First-principles data

Task: estimate the r²SCAN result for the (051) surface of Pt2Mo-type MoNi2 (Immm) (no spin).
Answer: work function φ 4.88 eV

Task: estimate the r²SCAN result for the (31-1) surface of Ti4N3 (C2/m).
Answer: work function φ 3.06 eV

Task: estimate the r²SCAN result for a (011)-oriented surface of orthorhombic Mg₂TiB₆ (Pbam).
Answer: work function φ 4.21 eV

Task: estimate the r²SCAN result for a (100)-oriented surface of tetragonal Y₄GaSe₃ (I4/mmm).
Answer: work function φ 3.11 eV

Task: estimate the r²SCAN result for a (221)-oriented surface of cubic ZnAl₃ (Pm3̄m).
Answer: work function φ 4.09 eV

Task: estimate the r²SCAN+rVV10 result for the (110) surface of Li3SnGe2 (I41/a).
Answer: work function φ 3.82 eV

Q: What does LDA give for a (100)-oriented surface of cubic PtSbSe (P2₁3)?
A: The work function φ is 4.90 eV.

Task: estimate the r²SCAN result for a (101̄)-oriented surface of monoclinic Ta₄Nb₂C₅ (C2/m).
Answer: work function φ 3.65 eV

Task: estimate the r²SCAN result for a (110)-oriented surface of cubic Lu₂FeCo₃ (P4₃32).
Answer: work function φ 3.79 eV

Task: estimate the r²SCAN result for a (011̄8)-oriented surface of rhombohedral NaSc₃S₄ (R3̄m).
Answer: work function φ 2.95 eV

Task: estimate the r²SCAN result for a (011̄2)-oriented surface of trigonal Li₃Cu₂Zn₄ (P3̄m1).
Answer: work function φ 3.52 eV

Task: estimate the r²SCAN+rVV10 result for the (001) surface of Sn2Sb (I41/amd).
Answer: work function φ 4.17 eV

Q: What does r²SCAN give for a (100)-oriented surface of tetragonal Y₄InAlSi₄ (P4/m)?
A: The work function φ is 3.91 eV.

Task: estimate the r²SCAN+rVV10 result for a (102̄)-oriented surface of monoclinic TaSe₃ (P2₁/m).
Answer: work function φ 5.42 eV

Task: estimate the r²SCAN+rVV10 result for a (011)-oriented surface of orthorhombic Ir₃Ge₂Te (Pnma).
Answer: work function φ 4.69 eV

Task: estimate the PBEsol result for a (102)-oriented surface of orthorhombic TiVC₂ (Pmmn).
Answer: work function φ 4.12 eV

Task: estimate the r²SCAN result for a (310)-oriented surface of tetragonal SrRu₂Rh₂B₄ (P4̄).
Answer: work function φ 4.28 eV

Q: What does r²SCAN give for a (100)-oriented surface of orthorhombic Mo₃C₂ (Pnnm)?
A: The work function φ is 4.02 eV.

Q: What does r²SCAN give for a (221)-oriented surface of L12 Co₃Pt?
A: The work function φ is 4.76 eV.

Task: estimate the r²SCAN+rVV10 result for the (10-11) surface of AgGaAl2 (R-3m).
Answer: work function φ 4.31 eV

Task: estimate the r²SCAN result for a (101)-oriented surface of tetragonal Na₄Au₂O (P4/nmm).
Answer: work function φ 2.48 eV

Q: What does r²SCAN give for the (110) surface of δ-TiH2 (Fm-3m)?
A: The work function φ is 3.69 eV.

Q: What does r²SCAN+rVV10 give for the (100) surface of La2RuN3 (C2/c)?
A: The work function φ is 3.08 eV.

Task: estimate the r²SCAN result for a (101)-oriented surface of orthorhombic Pd₂B (Pnnm).
Answer: work function φ 5.10 eV

Q: What does r²SCAN give for a (100)-oriented surface of tetragonal ZrRuOsSi (P4/nmm)?
A: The work function φ is 4.12 eV.

Q: What does r²SCAN+rVV10 give for a (102)-oriented surface of tetragonal BaCuSbF (P4/nmm)?
A: The work function φ is 3.65 eV.

Task: estimate the PBEsol result for a (101̄4)-oriented surface of rhombohedral TbThSe₂ (R3̄m).
Answer: work function φ 2.66 eV

Q: What does r²SCAN+rVV10 give for a (010)-oriented surface of orthorhombic Bi₂Sb (Pmma)?
A: The work function φ is 4.02 eV.

Q: What does r²SCAN+rVV10 give for the (0001) surface of Pt2Te3 (R-3m)?
A: The work function φ is 4.67 eV.

Task: estimate the r²SCAN result for a (211)-oriented surface of cubic ScOs₂Ga (Fm3̄m).
Answer: work function φ 4.05 eV

Q: What does r²SCAN give for a (105)-oriented surface of tetragonal NiCu₂Al₆ (I4/mmm) (no spin)?
A: The work function φ is 4.28 eV.

Q: What does r²SCAN give for a (101̄3)-oriented surface of hexagonal LiPd₂Ga (P6₃/mmc)?
A: The work function φ is 4.07 eV.